| crystal | symmetry | case | functional | remark | electron effective mass [m_e] |
|---|---|---|---|---|---|
| KYHf2O6 | Amm2 | - | DFT-PBEsol | doubtful | 1.09 |
| sodium copper fluoride Na₂CuF₄ | P2₁/c, #14 | +1% uniaxial strain parallel to [010] | SCAN | doubtful | 6.04 |